SnSiO4 (space group Cmmm), (010) surface, 9.8 Å film / MACE-MPA-0 (machine-learned potential) / surface energy 1.19 J/m²
HfNiGe2 (space group Pmn21), (100) surface, 7.8 Å film / PET-OMat-S (machine-learned potential) / surface energy 1.19 J/m²
VSnO4 (1 0 0) (space group Cmmm, #65), 6.5 Å film / GGA-PBEsol / surface energy 0.79 J/m²
scandium monogermanide (1 1 0) (space group Cmcm, #63), 11.1 Å film / LDA (remark: doubtful: it includes the strain energy of another functional's geometry) / surface energy 1.97 J/m²
Li2CoTiO4 (space group C2/m), (010) surface, 7.4 Å film / CHGNet 0.3.0 (machine-learned potential) / surface energy 0.82 J/m²
PdNiSi2 (space group P21/m), (001) surface, 17.8 Å film / LDA (remark: doubtful: it includes the strain energy of another functional's geometry) / surface energy 1.96 J/m²
LiBiI4 (1 1 0) (space group Imma, #74), 12.5 Å film / SevenNet-0 (machine-learned potential) / surface energy 0.05 J/m²
gold (1 1 0) (space group Im-3m, #229), 9.2 Å film / PBE+rVV10L (remark: doubtful: it includes the strain energy of another functional's geometry) / surface energy 1.09 J/m²; vs experimental value: Au (fcc, Fm-3m): mean surface energy = 1.4 J/m² (solid surface tension)
L12 MnNi3 (1 1 1) (space group Pm-3m, #221), 6.2 Å film / PET-OMat-S (machine-learned potential) / surface energy 2.06 J/m²
B2 LuAu (1 1 0), 10.0 Å film / r²SCAN (remark: doubtful: it includes the strain energy of another functional's geometry) / surface energy 1.17 J/m²
InGaZnO4 (space group R3m), (11-20) surface, 8.3 Å film / revPBE+D3(BJ) (remark: doubtful: it includes the strain energy of another functional's geometry) / surface energy 1.38 J/m²
Au4Al (10-11) (space group R-3m, #166), 5.1 Å film / EAM (force field) / surface energy 1.01 J/m²
epsilon-Au3In (1 0 0), 9.4 Å film / PET-OMat-S (machine-learned potential) / surface energy 0.56 J/m²
In6Al (space group C2/m), (100) surface, 5.8 Å film / GGA-PBE / surface energy 0.33 J/m²
BaCu2S2 (1 0 0) (space group I4/mmm, #139), 3.9 Å film / PET-MAD-S 1.6 (machine-learned potential) / surface energy 0.65 J/m²
B2 RuTi (1 1 0), 13.1 Å film / r²SCAN+rVV10 (remark: doubtful: it includes the strain energy of another functional's geometry) / surface energy 3.12 J/m²